{"formula": "cubic BaLaFe2O6", "sg": "Fm-3m", "case": "spins antiparallel between neighbouring (111) planes", "xc": "optB88-vdW", "density of states within about 0.2 eV of the Fermi level [states/eV per atom]": 0.295, "largest spin moment on one atom [μB]": 3.154}
{"formula": "ZrNbN2", "sg": "P4/mmm", "case": "-3% biaxial strain in the (001) plane", "xc": "DFT-PBEsol", "density of states within about 0.2 eV of the Fermi level [states/eV per atom]": 0.379, "mean Fermi velocity [10⁵ m/s]": 9.243, "energy relative to the unstrained cell [meV/atom]": 51.77, "mean in-plane stress, positive in tension [GPa]": -26.56}
{"formula": "NiAs-type NiS", "case": "shear strain of +2.4% between the [11-20] and [1-100] directions", "xc": "BLYP", "density of states within about 0.2 eV of the Fermi level [states/eV per atom]": 0.716, "mean Fermi velocity [10⁵ m/s]": 3.048, "energy relative to the unstrained cell [meV/atom]": 0.213, "shear stress [GPa]": 0.214}
{"formula": "tetragonal YNi2Si2", "sg": "I4/mmm", "xc": "DFT-PBE", "density of states within about 0.2 eV of the Fermi level [states/eV per atom]": 0.635}